First-principles data

OH-terminated α-cristobalite SiO2(101) with 4.9 single Si-OH groups per nm², band of the Si-O stretch of OH bonded to Si (mixed with the motion of the slab's own bonds; 2 modes per cell) at the reacting site before the step O-SiH2I* + H2O → O-SiH2(OH)* + HI (earlier: SiH2I2 binds at O-H and loses I as HI), 1.6 nm² supercell by DFT (PBEsol) (remark: not checked against measurements; rough, from few k-points) => in-plane infrared intensity I_x + I_y per cell 39 km/mol